DFT results

## InGaO3(10-12)/Na2S(110)
r²SCAN+rVV10 with HSE06 band edges results
Ev(InGaO3) - Ev(Na2S): -1.51 eV
Ec(InGaO3) - Ec(Na2S): -1.80 eV

## Y3Ge5/ZnSe(001) metal-semiconductor junction
r²SCAN with HSE06 band edges results
remark: this method failed a lab check: a barrier's change between two contacts on one III–V crystal; this method failed a lab check: a barrier's change between two nitrides or other such compounds on Si or Ge
φBn: 1.09 eV
φBp: 1.21 eV

## film of Si(110) on InGaP2(112) [zincblende (110)], fit 2
r²SCAN+rVV10 results
ideal work of adhesion: 2.48 J m⁻²
shortest interfacial contact distance: 2.28 Å
interface dipole Δ: 0.26 eV

## Si3Ge(112) [diamond structure (110)]/CuAlSe2(110)
r²SCAN+rVV10 with HSE06 band edges results
remark: not checked against measurements
Ev(Si3Ge) - Ev(CuAlSe2): 0.97 eV
Ec(Si3Ge) - Ec(CuAlSe2): -0.52 eV